crystal  space group  case  functional  remark  result
a free-standing (100) film of 6 cation layers cut from polar orthorhombic (Pca21) ZrO2  -  polar axis c, with 1 × (O replaced by 2 F) on each face per 26 Å² cell  PBEsol on r2SCAN+rVV10 geometries  not checked against measurements  E_surf (mean of both faces, relative to the crystal and free HF and H2O at 0 K) -0.05 J m⁻²; excess energy over the bulk monoclinic (P21/c) polymorph and free HF and H2O molecules at 0 K 39.6 meV per cation; relative energy of the parent bulk polymorph, referenced to bulk monoclinic P21/c 52.3 meV per cation; surface reaction energy for HF on the bare film, per O swapped for 2 F with H2O eliminated (negative if downhill) -2.416 eV; vacuum-level difference ΔE_vac between the two sides (absolute value) 0.00 eV
S(O)H⁺ + H + 2e⁻ channel in electron ionization of gaseous S(O)H2  -  -  B2GP-PLYP-D3(BJ)//ωB97X-D3(BJ)  not checked against measurements  thermodynamic threshold (T = 0 K) 12.31 eV
non-crystalline InGaZnO4 formed by cooling at 270 kelvin per picosecond  -  O atom (bonded to 1 In, 1 Ga and 1 Zn; 3.53 Å from the defect) at interstitial H (charge -1; as H on metal; nearest metals In at 1.9 Å, In at 1.9 Å, Zn at 2.9 Å, Ga at 3.1 Å and Zn at 3.7 Å)  DFT (r2SCAN)  such values missed their lab check; a learned potential made the glass; usually not the lowest form at this charge  C_Q (e²qQ/h) of ¹⁷O 5.40 MHz; quadrupolar asymmetry 0.26
SiHCl2 on Co/Si-terminated CoSi2(110)  -  -  RPBE//rev-vdW-DF2  the same calculation in rev-vdW-DF2 missed its lab check  ΔE_f (vs. HCl(g), SiH4(g), H2(g)) -1.80 eV
Si2ON2  Cmc21  Nb on Si's site, in the growth that favours it most, with chemical potentials relative to the elements of -1.63 eV for Nb and -1.69 eV for Si  r2SCAN with HSE06 band edges  not checked against measurements  ΔE_f(q = +1) with the Fermi energy at the VBM -0.46 eV; ΔE_f(q = 0) with the Fermi energy at the VBM 2.85 eV; ΔE_f(q = -1) with the Fermi energy at the VBM 7.67 eV; ΔE_f(q = -2) with the Fermi energy at the VBM 13.16 eV; formation energy (E_F = E_g/2) 2.85 eV
HfWSi  Pnma  r2SCAN structure, axes b < a < c  LAK  -  average Fermi velocity 4.78 ×10⁵ m/s
C in place of one Ru atom 0.2 Å below the Ru/Si-terminated CsCl-type RuSi(110) surface  -  C relaxes off the site  r2SCAN+rVV10 on rescaled rev-vdW-DF2 geometries  the same calculation in rev-vdW-DF2 missed its lab check on pure metals  reaction energy for C substitution on the Ru site, consuming CH4(g) and producing 2 H2(g) and Ru(s) 4.02 eV; segregation energy ΔE_seg referenced to a like site 4.2 Å beneath the surface (negative values favour this site) -1.51 eV
Be/Ti co-substituted wurtzite GaN with cation-site fractions of 16.7% Be and 16.7% Ti  -  stress-free, one quasi-random Ga32Be8Ti8N48 cell  DFT (r2SCAN)  not checked against measurements  static relative permittivity ε_r normal to c at constant strain 11.59; c-axis static dielectric constant, strain-clamped 13.94
cubic scandium oxide  Ia-3  N incorporated on the O sublattice (NO), charge -1, atom: Sc with 1 N at 2.07 Å and 5 O at 2.10 to 2.20 Å, 2.1 Å from the defect  DFT (r2SCAN)  -  ground-state q_Bader(Sc) 2.01 e; shift in the QTAIM atomic charge of Sc from its value in the defect-free crystal -0.06 e
a-HfO2 (6.7 OH/nm²)  -  dimethylbis(methylcyclopentadienyl)hafnium adsorbed on a full inhibitor layer of butanethiol (bound by BuSH + OH* → C4H9S* + H2O; 3.3 per nm²), less one molecule per cell,, 1.19 nm² cell  transition-state theory on optB88-vdW//r2SCAN+rVV10  not checked against measurements; one patch of a glass that a learned potential made; with estimated vibrations  Arrhenius activation energy of molecular desorption at 250 °C 1.05 eV; log10(k_des/s⁻¹) for molecular desorption at 150 °C 5.8; log10(k_des/s⁻¹) for molecular desorption at 250 °C 8.2; log10(k_des/s⁻¹) for molecular desorption at 350 °C 9.8
F-terminated Si(100)-(2×1) (one F per dimer atom)  -  surface F atom (bonded to Ga of the adsorbate; 1.1 Å below the adsorbate-free surface's top heavy atom) beside reacted GaEt3 (split into C4H10FGa (with F from the slab, with no bond to the surface) and C2H5 (on Si)), coverage 0.85 per nm²  r2SCAN+rVV10  other products may be lower  surface–adsorbate F–Ga bond length 1.86 Å
Ge–Sn oxidation by H2O2(aq) in GeSn modeled as the GeH2(OH)-SnH3 cluster  -  3 further explicit waters, etchant at 1 mol/L, one-step oxidation  ωB97M-V/SMD//B3LYP-D4  this method missed its lab check; B3LYP-D4 and ωB97M-V disagree, so the saddle may be misplaced; probably too high, as this functional overestimates saddles with a long O-O bond  Δ‡G at 25 °C (greatest increase from the reactants or any preceding local minimum) 153.1 kJ/mol; log10 of the Eyring rate constant per bond (s⁻¹) at 25 °C and 1 M etchant -14.0; common logarithm of the per-bond second-order rate constant k_2 in L mol⁻¹ s⁻¹ (Eyring theory, 25 °C, infinite dilution) -14.0